a-InGaZnO$_{4}$ model prepared by cooling at 3 K/ps, In atom (with a share of the trapped electrons; neighbours O at 2.08, 2.22 and 2.28 Å; nearest metal Zn at 2.75 Å; 3.24 Å from the defect) at interstitial H (charge -1; as a hydroxyl; nearest metals Zn at 2.5 Å, Zn at 2.6 Å, Ga at 2.7 Å, Zn at 2.8 Å and Ga at 3.2 Å); r²SCAN ΔSCF (remark: not checked against measurements; a learned potential made the glass; metals trap two of the electrons, and in HSE06 such forms are almost never as stable as charge +1; includes a lasting rearrangement of the glass; without the cell's charged background, about 0.2 eV higher per unit of positive charge); In 3d BE shift vs. mean In BE of the defect-free film: -0.22 eV